[HSE06] orthorhombic In2AlPSb2(010) surface (Imm2), film thickness 4.4 Å: electron affinity = 3.65 eV